Computed values

A15 V3Co / WC (remark: doubtful) / density of states within about 0.2 eV of the Fermi energy 0.758 states/eV per atom
Ni2OSBr2 (Pmm2), at a pressure of 3 GPa / DFT (LDA) / density of states within about 0.2 eV of the Fermi energy 0.496 states/eV per atom / spin polarization near the Fermi level 9.79 % / largest on-site spin moment 0.300 μ_B